Calculated properties

| crystal | space group | system | theory | remark | result |
|---|---|---|---|---|---|
| 1T-hafnium ditelluride | - | +2.4% [11-20]/[0001] shear strain | HSE06+D3(BJ) | - | computed band-gap energy 0.0 eV |
| GeSU | P4/nmm, #129 | - | PBEsol+SOC | - | magnetic moment per atom 0.5 μB/atom |
| C10H10Br4N2Pt | C2/m, #12 | +3% [001]/[010] shear strain | HSE06+D3 | - | computed band-gap energy 1.8 eV |
| CoFe6IrTi8 | I4/mmm, #139 | - | r2SCAN meta-GGA | doubtful | bulk modulus 134 GPa |
| LaSnO2Br | Fmm2 | - | DFT (PBEsol) | - | computed band-gap energy 2.2 eV |
| Nb6Ta | I4/mmm, #139 | - | SG4 | - | electronic DOS in a window of about ±0.2 eV centered on the Fermi energy 1.547 states/eV per atom |
| Ag2LiSbSe4 | P-42m, #111 | - | r2SCAN meta-GGA | - | bulk modulus 10 GPa |
| S2TaTe2W | P3m1, #156 | -1.2% (0001) biaxial strain | r²SCAN+D3(BJ) | - | mean atomic volume 22 Å³/atom |
| Ge2PtTi6 | P-62m, #189 | with the lattice vectors of Ti6Ge2Si | AM05 | - | computed band-gap energy 0.0 eV |
| C6N6Se3 | P21/m | - | rVV10 | - | lattice constant a 7.585 Å; unit-cell edge length b 6.248 Å; c lattice constant 10.37 Å; density 2.710 g/cc; mean nearest-neighbour distance 1.406 Å; conventional-cell β 101.4 ° |
| CuGePSe | R3m, #160 | +1.5% (10-10) biaxial strain | HSE06 hybrid DFT | - | computed band-gap energy 0.0 eV |
| CCoIrMgRu | Pmmm, #47 | - | PBEsol+DMFT | - | computed band-gap energy 0.0 eV |